Simulation summary

crystal	system	functional	result
gaseous CoCp(CO)(CNMe)⁺	doublet, cation of: carbonyl(cyclopentadienyl)(methyl isocyanide)cobalt	ωB97X-D3(BJ)	Hirshfeld ρ_s(CO ligand) 0.01; Hirshfeld spin population on the methyl isocyanide ligand 0.01
gaseous CoCp(CO)(py)⁺	doublet, cation of: carbonyl(cyclopentadienyl)(pyridine)cobalt	ωB97X-D3(BJ)	Hirshfeld ρ_s(CO ligand) 0.00; Hirshfeld spin population of the py ligand 0.01